Computed values

ordered In1.5Al0.5O3 (R3, rhombohedral), point defect O_i⁰, 40-atom supercell
functional: PBE
calculated widest gap near the Fermi level: 1.233 eV
calculated gap between filled and empty levels: 1.233 eV

WC-type vanadium carbide
functional: r2SCAN
net moment: 0.40 μB/atom

ordered CaMg0.5Cd0.5NI (Cmm2, orthorhombic)
functional: PET-OMat-S (machine-learned potential)
bulk modulus: 39 GPa

ordered Cd0.75Zn0.25Se0.5Te0.5 (Cm, monoclinic)
functional: PET-OMat-S (machine-learned potential)
energy of formation: -0.53 eV/atom